AlB₃N₃P (Imm2, #44) / optB88-vdW / hole mass (harmonic mean over directions) 0.572 m_e
ScIn₂GaO₆ (R3, #146) / r2SCAN+D3(BJ) / hole mass (harmonic mean over directions) 1.988 m_e / shear modulus (Hill average) 78.28 GPa / Young's modulus (Hill average) 206.9 GPa / elastic constant C11 329.5 GPa / elastic constant C12 166.8 GPa
Al2AsSb (P-4m2), -2% uniaxial strain along [100] / DFT (LDA) / hole mass (harmonic mean over directions) 0.201 m_e / energy relative to the unstrained cell 3.352 meV/atom / uniaxial stress, positive in tension -2.097 GPa
cubic calcium zirconate / DFT (PBEsol) (remark: doubtful) / hole mass (harmonic mean over directions) 1.281 m_e
TiSi₃O₈ (Fmm2, #42), lattice fixed to that of GeSi₃O₈ / DFT (PBE) (remark: doubtful) / hole mass (harmonic mean over directions) 1.550 m_e
ordered Ge₀.₂₅Si₀.₇₅O₂ (P3, #143), at 6 GPa / r2SCAN+D3(BJ) / hole mass (harmonic mean over directions) 1.800 m_e
Bi₂Te₂Se (R3m, #160), -0.8% uniaxial deformation along [11̄00] / PBE+D3(BJ) / hole mass (harmonic mean over directions) 0.099 m_e / energy relative to the unstrained cell 0.332 meV/atom / uniaxial stress, positive in tension -0.411 GPa
In₂GaYN₄ (Pm, #6), +2% strain along [001], no Poisson relaxation / DFT (PBEsol) (remark: doubtful) / hole mass (harmonic mean over directions) 1.892 m_e
SnGeSi2O8 (P2/m), +0.75% biaxial strain in the (001) plane / DFT (PBEsol) / hole mass (harmonic mean over directions) 1.316 m_e / energy relative to the unstrained cell 1.215 meV/atom / mean in-plane stress, positive in tension 2.987 GPa
Mg2PBr (P-6m2) / GLLB-SC / hole mass (harmonic mean over directions) 0.775 m_e
MgAl₂ZrO₆ (R32, #155) / SCAN / hole mass (harmonic mean over directions) 0.889 m_e
ordered HfGe₀.₅Si₀.₅O₄ (I4̄, #82) / DFT (PBE) (remark: doubtful) / hole mass (harmonic mean over directions) 1.467 m_e